Calculated properties

At the r²SCAN on HSE06 geometries level, a Pb-on-Zr substitution (PbZr) in baddeleyite (ZrO2) (charge -1, spin 1/2, about C1 symmetry, nucleus: Pb with 7 O at 2.17 to 2.48 Å, part of the defect and with the most spin) (remark: this charge is never the stable one; the isotropic part lacks core polarization) shows an isotropic ²⁰⁷Pb hyperfine coupling a of 41362 MHz and an anisotropic ²⁰⁷Pb hyperfine constant b (A∥ = a + 2b) of 21.8 MHz.